Calculated properties

DFT (r2SCAN) gives trigonal Cs2Pd3TlS2 in P-3m1 an average volume per atom of 30.8 Å3/atom.